- short-circuited Mo(110)/wurtzite Al0.67Sc0.33N(0001)/Mo(110) capacitor, 8 cation planes thick, ordered alloy with zigzag chains of the rarer cation, bcc Mo strained to fit the film, abrupt single-domain model, with Al in place of all the outermost cations at its top interface, polarized away from the top interface: PBEsol with a finer k-mesh on r2SCAN+rVV10 geometries (remark: the same calculation in HSE06 missed its lab check) electron Schottky barrier height with polarization pointing away from the interface 0.74 eV, n-type SBH (polarization into the interface) 1.19 eV, hole injection barrier at the electrode from which the polarization points away 2.17 eV, Schottky barrier for holes Φ_Bp (P toward the contact) 1.71 eV
- the reaction HCOOH* → HCOO* + H* on Ru(0001) precovered with 5.9 CH3 per nm², 1.02 nm² cell: harmonic transition-state theory on rev-vdW-DF2 (remark: this method missed its lab check on clean surfaces' barriers; any barrier to entering the layer is left out) log10(s_r) at 300 °C, with s_r the reactive sticking coefficient without blocking by the layer 0.0
- otherwise H-covered AlN(0001), reaction OH* + H* → H2O(g) (recombinative desorption) at two neighbouring top atoms (Al-OH and Al-H), H on three top atoms in four, 1.00 nm² cell: ωB97M-V//r2SCAN+rVV10 (remark: r2SCAN+rVV10 missed its lab check on barriers; a higher saddle may lie on the way) activation energy 2.54 eV, reverse activation barrier measured from the adsorbed final state 0.00 eV, energetic span δE, max(E_j − E_i) with state j after state i, desorption included 4.32 eV
- hydroxylated (001) face of monoclinic-phase HfO2 with bridge-bonded OH at an areal density of 7.6 nm⁻², gain peak (mostly the O-H stretch of hydrogen-bonded OH bonded to two Hf) in the infrared difference spectrum (after less before, reacting groups only, field normal to the surface, 20 cm-1 line width) of the step O-H* + O-MoO2Cl* → (O)2MoO2* + HCl (earlier: MoO2Cl2 binds at O-H and loses Cl as HCl), cell area 1.1 nm²: r2SCAN+rVV10 (remark: not checked against measurements; the product may have lower forms) infrared intensity per cell of a single line as high as the gain peak 4.4 km/mol
- theta-Al2O3 [C2/m], F on O's site next to interstitial H, charge -1, spin 1/2, on the O site with 3 Al at a mean 1.83 Å, about C1 symmetry, nucleus: Al with 6 O at 1.79 to 2.03 Å, 3.24 Å from the atom with the most spin: HSE (remark: this charge is never the stable one; the isotropic part lacks core polarization) isotropic hyperfine parameter a for ²⁷Al 71.4 MHz, b(²⁷Al) = (A_∥ − A_iso)/2 2.65 MHz
- the reaction BH3* → BH2* + H* on Mo(321) precovered with 10.8 F per nm², 1.11 nm² cell: r2SCAN+rVV10//rev-vdW-DF2 (remark: the same calculation in rev-vdW-DF2 missed its lab check on clean surfaces' barriers; any barrier to entering the layer is left out) E_a,app (from the gas-phase reactant) -1.61 eV
- monoclinic Ga2O3, V_Ga–Ca_Ga center, 4-fold O-coordinated Ga site (mean distance 1.84 Å) and 6-fold O-coordinated Ga site (mean distance 2.00 Å), total magnetic moment 1 μB for q = -1 and 0 μB for q = -2: r²SCAN (remark: one charge is never the lowest (negative U)) mass-weighted structural difference ΔQ = (Σ m_i ΔR_i²)^½ between charge states -1 and -2 3.88 amu^½ Å, peak atomic displacement for the -1/-2 charge-state pair 0.46 Å
- orthorhombic Ir1 Si1 [Pnma, no. 62], ruthenium impurity atoms dissolved, chemical potentials bounded by the elemental phases or spontaneous vacancy formation, competing compounds not considered: PBEsol on r2SCAN geometries (remark: not checked against measurements) equilibrium E_a for interstitial diffusion from the ground-state site, Ir-rich 3.85 eV, equilibrium E_a for interstitial diffusion from the ground-state site, Si-rich 5.30 eV
- vapor-phase conversion of InCl3 to In(N(CH3)2)Cl2 by protonolysis with HN(CH3)2 (byproduct HCl): PBE0-D3(BJ)//ωB97X-D3(BJ) reaction enthalpy ΔH_r (298 K) 88.2 kJ mol⁻¹
- polar orthorhombic (Pca21) Hf0.5Zr0.5O2 with Al on 3.12% of the cation sites, Gd on 3.12% of the cation sites and compensating vacancies on 1.56% of the O sites, stress-free, one quasi-random Hf15Zr15AlGdO63 cell, uniform polarization reversal through the tetragonal structure: LDA (remark: not checked against measurements) energy barrier to polarisation reversal, ΔE_b 34.7 meV per formula unit, energy of the switched state relative to the initial state, with the dopant sites unchanged 7.6 meV per formula unit, switched charge density along c divided by two (P_s) 50.2 μC/cm²
- Ga1 N1, V_Ga–Ge_Ga center, M_tot = 2 μ_B at q = 0, M_tot = 1 μ_B at q = -1: r²SCAN (remark: such energies were too low in their lab check) vertical emission energy for recombination of a conduction band electron with the defect in charge state 0 0.99 eV, vertical photoionization energy for electron emission from charge state -1 1.73 eV, classical (Franck-Condon) emission energy for radiative hole capture at charge -1 0.64 eV, vertical excitation energy from the VBM to the defect level, initial charge state 0 1.38 eV
- MgO [Fm-3m], N on O's site next to Sc on Mg's site, in its lowest form at each charge: HSE (remark: the pair may not be bound; the supercell may bias an open shell's anisotropy; not checked against measurements) defect level E(+2/+1) − E_v, hydrostatic strain with ΔV/V₀ = -1.5% 0.367 eV, defect level E(+2/+1) − E_v, hydrostatic strain with ΔV/V₀ = +1.5% 0.464 eV, charge transition level ε(+2/+1) relative to the VBM at -2% biaxial strain in the (001) plane, most favorable defect orientation 0.263 eV, charge transition level ε(+2/+1) relative to the VBM at +2% biaxial strain in the (001) plane, most favorable defect orientation 0.480 eV, defect level E(+2/+1) − E_v in the most stable orientation, uniaxially stressed along [110] to -1% strain 0.338 eV, defect level E(+2/+1) − E_v in the most stable orientation, uniaxially stressed along [110] to +1% strain 0.367 eV
- interstitial H near the amorphous SiO2/β-Ga2O3(-201) interface, 5.2 Å into the β-Ga2O3 from interface 2, bonded to 1 O at charge +1, bonded to 2 Ga at charge -1: HSE (remark: one site in one model; its depth differs with its charge) total spin magnetisation in charge state +1 0.00 μ_B, shortest interatomic distance from the H atom to a bonded neighbour, O, charge state +1 0.967 Å, intrinsic atomic orbital charge, H atom, q = +1 0.38 e
- B1 CaO with 4 substitutional Sr on the Ca sublattice per 16-formula-unit supercell, one quasi-random cell, stress-free, space group Fmm2, pseudocubic axes a ≤ b ≤ c, single domain at 0 K and fixed strain: r2SCAN+rVV10 with PBEsol's Born charges and ε∞ (remark: this method missed its lab check) mean static dielectric constant ε_0 16.4, a-axis static dielectric constant 16.3, static relative permittivity along the b axis 16.3, static dielectric constant along c 16.6
- orthorhombic Si2 Ti1 [Cmcm, no. 63], Sn_Si, most stable of the symmetry-inequivalent sites: RPBE on r2SCAN geometries (remark: not checked against measurements) dissolution energy of Sn with elemental bulk Sn and Si as reference states 1.34 eV
- α-quartz SiO2(0001) with 9.7 F per nm², after adsorbing 2.8 HF per nm², 1.44 nm² cell: r2SCAN+rVV10 (remark: a rebuilt layer, which a real surface needn't reach) mean Bader charge before the modification, lifted surface O bonded to 1 H of the added atoms -1.68 e, mean Bader charge of lifted surface O bonded to 1 H from the added atoms, after modification -1.48 e, average length of the intact O–Si back bonds before surface modification (lifted surface O bonded to 1 added H) 1.611 Å, mean bond length after surface treatment for the retained back bonds to silicon of a lifted surface oxygen atom binding 1 added H 1.598 Å